At the PBEsol level, a BaAu₃Si(100) slab in I4mm (9.3 Å thick film) shows an electronic DOS in a window of about ±0.2 eV centered on the Fermi energy of 0.535 states/eV per atom.
At the PBEsol level, a slab cut parallel to the (110) plane of HfAuCuIn (thickness ≈ 9 Å) shows a unit cell dimension a of 4.617 Å, a lattice parameter b of 6.529 Å, a mean nearest-neighbour distance of 2.756 Å and a height difference Δz between the highest and lowest atoms of 7.525 Å.
At the HSE06 level, an Y₂TeSe(11-20) slab in P6₃/mmc (4.1 Å thick film) shows a workfunction of 3.6 eV.
According to PET-MAD-S 1.6 (machine-learned potential), WReS₂Se₂ in Cm (remark: doubtful: it includes the strain energy of another functional's geometry) has an E_f of -0.5 eV atom⁻¹.
According to HSE06, HgZn₅S₄Se₂ in P1 has a theoretical widest gap in the density of states around EF of 2.014 eV and a theoretical highest occupied to lowest unoccupied eigenvalue gap of 2.014 eV.
At the optPBE-vdW level, a neutral Mo antisite on the Ni site (next to 12 Ni) in MoNi₇ in Fm-3m (Ni-rich environment, 32 atoms per supercell) (remark: doubtful: it includes the strain energy of another functional's geometry) shows a defect formation enthalpy ΔHf of -0.7 eV.
At the r2SCAN level, the (100) surface of ScZnSn in Pnma (13.3 Å film) shows a specific surface energy of 1.3 J m⁻².
At the GAM level, S substituting for Sb in SrMn2Sb2 in P-3m1 (1 in 12) (remark: doubtful: it includes the strain energy of another functional's geometry) shows a substitution energy E_sub of -0.6 eV.
According to PBEsol, a Rb₃CrH₆(110) slab in Fm-3m (6.2 Å thick film) has a largest atomic spin magnetic moment of 2.225 μB.
According to r2SCAN, CoNi₃Cu₃ in R3m has a cell volume per atom of 11 Å³/atom.
At the r2SCAN level, V₃C₂ in Cmcm shows an E_f of -0.6 eV atom⁻¹.
According to r2SCAN, a RuZn₃(100) slab in I4/mmm (7.4 Å thick film) has a mean nearest-neighbour distance of 2.538 Å, a z_max − z_min of the slab's atomic positions of 6.000 Å and a closest atom–atom distance of 2.493 Å.